DFT results

Compound  Space group  Method  Lowest ω_opt(Γ) (< 0 if imaginary) [1/cm]
α-Bi2SeO5  -  rVV10  11.01
tetragonal TiZn2Ga  P4/mmm  hybrid DFT (HSE06)  142.2